First-principles data

LaYCu2In6 (Amm2) was studied in MACE-MPA-0 (machine-learned potential), where its lowest zone-centre optic mode frequency (negative when imaginary) equals 15.96 1/cm.